MACE-MPA-0 (machine-learned potential) predicts that V$_\text{Ag}$ (q = 0) (next to 6 Ag, 4 Au and 2 Pd) in PdAuAg$_{2}$ (space group Pmm2, no. 25) (32-atom cell, from the pure elements) has an energy of formation of 0.72 eV.